Task: estimate the vdW-DF result for BaLaPd2Sb2 (P-3m1).
Answer: calculated band-gap energy 0.00 eV

Task: estimate the HSE12s result for Sr2CuCoSi2 (P-4m2).
Answer: calculated band-gap energy 0.00 eV

Task: estimate the DFT (LDA) result for RbK2InCl4 (P2/m).
Answer: calculated band-gap energy 3.11 eV

Q: What does DFT-HSE06 give for ordered K0.5Na0.5TlO (Cm)?
A: The calculated band-gap energy is 1.71 eV.

Q: What does DFT-HSE06 give for Sr6SnGeNF (F-43m) (on the lattice of Sr6SnPbNF)?
A: The calculated band-gap energy is 0.42 eV.

Q: What does HSE12s give for MoSnO2 (C2/m)?
A: The calculated band-gap energy is 0.00 eV.

Q: What does HISS+SOC give for TaWSe3S (Pm) (+1.5% biaxial strain in the (001) plane, other dimensions held)?
A: The calculated band-gap energy is 0.00 eV.

Q: What does DFT-PBEsol give for Zr2FeHg (P4/mmm)?
A: The calculated band-gap energy is 0.00 eV.

Q: What does DFT-PBEsol give for AuBPAs (Pmm2)?
A: The calculated band-gap energy is 0.00 eV.

Task: estimate the vdW-DF-cx result for LiHgBiF6 (P3) (+1% uniaxial strain along [0001]).
Answer: calculated band-gap energy 3.04 eV

Task: estimate the HSEsol+SOC result for V2CSi (Pmn2_1).
Answer: calculated band-gap energy 0.00 eV

Q: What does DD-RSH-CAM give for ordered Mg0.75Zn0.25O (I-42m)?
A: The calculated band-gap energy is 6.30 eV.

Q: What does DFT-HSE06 give for ScNbCo4 (F-43m) (-1% biaxial strain in the (110) plane)?
A: The calculated band-gap energy is 0.00 eV.

Task: estimate the DFT-HSE06 result for ScIn2AlN4 (Cmmm) (at 3 GPa).
Answer: calculated band-gap energy 2.34 eV

Q: What does DFT-HSE06 give for MgLaY (I4mm) (+3.38% shear strain between [110] and [001])?
A: The calculated band-gap energy is 0.00 eV.

Task: estimate the PBEsol+D3 result for CaMgBiBr (R-3m) (on the lattice of CaMgBiI).
Answer: calculated band-gap energy 1.45 eV

Q: What does DFT-HSE06 give for SrPbC4N4S4 (C2)?
A: The calculated band-gap energy is 3.83 eV.

Q: What does DD-RSH-CAM give for LaHgPO (P4/nmm)?
A: The calculated band-gap energy is 1.17 eV.

Q: What does DFT-HSE06 give for AuAlO2 (Pna2_1)?
A: The calculated band-gap energy is 2.13 eV.

Q: What does DFT-HSE06 give for full-Heusler TiRu2Ge (+5.4% shear strain between [110] and [001]) (remark: doubtful)?
A: The calculated band-gap energy is 0.34 eV.

Q: What does HSE12s+SOC give for HfMoGa (I4mm)?
A: The calculated band-gap energy is 0.00 eV.

Q: What does N12-SX give for Mg2CdO3 (Cmcm)?
A: The calculated band-gap energy is 2.57 eV.

Q: What does HISS+SOC give for PdAuSn4 (P4/mmm)?
A: The calculated band-gap energy is 0.00 eV.

Q: What does DFT-PBEsol give for SrCdSn2O6 (R3)?
A: The calculated band-gap energy is 1.30 eV.

Task: estimate the DFT-r2SCAN result for ordered Ga0.2Al0.8P (I-4m2) (on the lattice of GaAl4As5).
Answer: calculated band-gap energy 2.09 eV

Q: What does DFT-HSE06 give for ordered Ga0.8Al0.2As (I-4) (remark: doubtful: two programs disagree under PBEsol)?
A: The calculated band-gap energy is 1.60 eV.
Measurements on Ga0.8Al0.2As (alloy, F-43m) find a band gap of 1.7 eV (film, host layers of quantum well solar cell).

Task: estimate the DFT-PBEsol result for MgGaN (P4/nmm).
Answer: calculated band-gap energy 0.00 eV

Q: What does DFT-PBEsol give for TaNb3V2C3 (P3m1)?
A: The calculated band-gap energy is 0.00 eV.

Task: estimate the DFT (LDA) result for BiSbTe2I2 (Pm).
Answer: calculated band-gap energy 0.95 eV

Task: estimate the DFT-HSE06 result for CaBiO2I (I4mm).
Answer: calculated band-gap energy 2.80 eV

Q: What does M06-2X give for TaPtAl (F-43m) (-3.6% uniaxial strain along [110]) (remark: doubtful)?
A: The calculated band-gap energy is 3.00 eV.

Task: estimate the DFT-r2SCAN result for La7GaO12 (P1).
Answer: calculated band-gap energy 4.29 eV